Simulation summary

At the r2SCAN level, half-Heusler ZrNiSn (F-43m) shows a Kurtz–Perry effective second-harmonic generation coefficient dKP of 157 pm/V, a maximum SHG coefficient d for parallel pump and harmonic polarizations of 215 pm/V, a refractive index (RI) of 4.397 and a Miller δ of 0.026 pm/V. At the r2SCAN level, W2MoS6 (P3m1) shows a Kurtz–Perry effective second-harmonic generation coefficient dKP of 0.75 pm/V, a maximum SHG coefficient d for parallel pump and harmonic polarizations of 0.97 pm/V and a Miller δ of 0.001 pm/V. At the r2SCAN level, Au1 Cu1 O4 Y2 (P-6m2) shows a Kurtz–Perry effective second-harmonic generation coefficient dKP of 0.80 pm/V, a maximum SHG coefficient d for parallel pump and harmonic polarizations of 1.16 pm/V and a Miller δ of 0.014 pm/V. At the r2SCAN level, Ba2 N8 Si5 (Pmn2_1) shows a Kurtz–Perry effective second-harmonic generation coefficient dKP of 1.95 pm/V, a maximum SHG coefficient d for parallel pump and harmonic polarizations of 2.81 pm/V and a Miller δ of 0.042 pm/V. At the r2SCAN level, LiGaRh4O8 (F-43m) shows a Kurtz–Perry effective second-harmonic generation coefficient dKP of 4.39 pm/V, a maximum SHG coefficient d for parallel pump and harmonic polarizations of 6.00 pm/V, a refractive index (RI) of 2.561 and a Miller δ of 0.026 pm/V. At the r2SCAN level, LaYO3 (C2) shows a Kurtz–Perry effective second-harmonic generation coefficient dKP of 0.42 pm/V, a maximum SHG coefficient d for parallel pump and harmonic polarizations of 0.71 pm/V and a Miller δ of 0.017 pm/V. According to r2SCAN, Ag1 In1 S2 (Pna2_1) has a Kurtz–Perry effective second-harmonic generation coefficient dKP of 6.92 pm/V, a maximum SHG coefficient d for parallel pump and harmonic polarizations of 14.7 pm/V and a Miller δ of 0.043 pm/V. According to r2SCAN, corderoite (Hg3S2Cl2) has a Kurtz–Perry effective second-harmonic generation coefficient dKP of 0.29 pm/V, a maximum SHG coefficient d for parallel pump and harmonic polarizations of 0.39 pm/V, a refractive index (RI) of 2.221 and a Miller δ of 0.005 pm/V. At the r2SCAN level, ZnAl2GeN4 (I-42m) shows a Kurtz–Perry effective second-harmonic generation coefficient dKP of 1.95 pm/V, a maximum SHG coefficient d for parallel pump and harmonic polarizations of 2.66 pm/V and a Miller δ of 0.034 pm/V. According to r2SCAN, Al2 Se3 (Cc) has a Kurtz–Perry effective second-harmonic generation coefficient dKP of 5.05 pm/V, a maximum SHG coefficient d for parallel pump and harmonic polarizations of 8.96 pm/V and a Miller δ of 0.062 pm/V. At the r2SCAN level, Ca1 P2 Sr2 (Cmc2_1) shows a Kurtz–Perry effective second-harmonic generation coefficient dKP of 4.53 pm/V, a maximum SHG coefficient d for parallel pump and harmonic polarizations of 6.45 pm/V and a Miller δ of 0.029 pm/V. According to r2SCAN, Nd1 O4 P1 (P6_222) has a Kurtz–Perry effective second-harmonic generation coefficient dKP of 0.00 pm/V and a maximum SHG coefficient d for parallel pump and harmonic polarizations of 0.00 pm/V.